orthorhombic Al1 Ca2 Zn2 (space group Immm) was studied in HSE06, where its bulk modulus equals 43 GPa.